Compound & Space group & Method & Result \\
\hline
Al$_{3}$Au$_{4}$InLa$_{2}$ & P$\bar{4}$m2, no. 115 & r²SCAN & λ at the reflectance dip 400 nm; R at the reflectance dip 35 % \\
In$_{2}$Se$_{4}$Zn & R3m, no. 160 & r2SCAN+rVV10 & electron density-of-states effective mass 0.095 mₑ; electron effective density of states (Nc) at 300 K 7.3e+17 per cm³; ΔE to next CB 1.35 eV; hole effective mass 0.75 mₑ; hole DOS mass m$_{dh}$ 2.2 mₑ; effective valence band density of states (300 K) 8e+19 per cm³ \\
Br$_{6}$Na$_{2}$TlV & P1, no. 1 & r2SCAN+U+rVV10 & cell volume per atom 29.8 Å3/atom \\
F$_{6}$MnTl & P$\bar{1}$, no. 2 & r2SCAN+U & Tl 6s PDOS per atom integrated over occupied states 0.6; band center ε_6s − E$_{VBM}$ of occupied Tl states -6.24 eV; Tl 6p PDOS per atom integrated over occupied states 0.5; band center ε_6p − E$_{VBM}$ of occupied Tl states -4.26 eV; Mn 3d PDOS per atom integrated over occupied states 4.7; band center ε_3d − E$_{VBM}$ of occupied Mn states -3.39 eV \\